Simulation summary

DD-RSH-CAM predicts that a Cu interstitial in quartz-type GeO2 (remark: a lower state may be missing; a further charge may be stable; this method missed its lab check) has a lowest stable charge of 0.00 e. HSE06 gives substitutional B on the Y site in YAG (Y3Al5O12) (remark: the carriers may be the host's own; a charge may not be stable) a lowest stable charge of -2 e. r2SCAN+rVV10 with HSE06 band edges gives substitutional Pd on the Mo site in 2H-MoS2 (P6_3/mmc, No. 194) (remark: a charge may not be stable; a lower state may be missing) a lowest stable charge of -2 e. DD-RSH-CAM predicts that a Mo interstitial in Al1 As4 In3 (P-43m, No. 215) (chemically ordered alloy) (remark: a lower state may be missing; a further charge may be stable; this method missed its lab check) has a lowest stable charge of 0.00 e. DD-RSH-CAM gives substitutional Ag on the Si site in zinc blende GeSi (F-43m, No. 216) (remark: a charge may not be stable) a lowest stable charge of -2 e. HSE06 predicts that a W interstitial in ferroelectric LiTaO3 (remark: a lower state may be missing; a further charge may be stable; this method missed its lab check) has a lowest stable charge of 0.00 e. HSE06 gives substitutional Mg on the Ge site in Ge1 Si3 (P-4m2, No. 115) (chemically ordered alloy) (remark: a charge may not be stable; this method missed its lab check) a lowest stable charge of -2 e. HSE06 gives substitutional Sr on the Si site in 3C-SiC (remark: a charge may not be stable) a lowest stable charge of -2 e.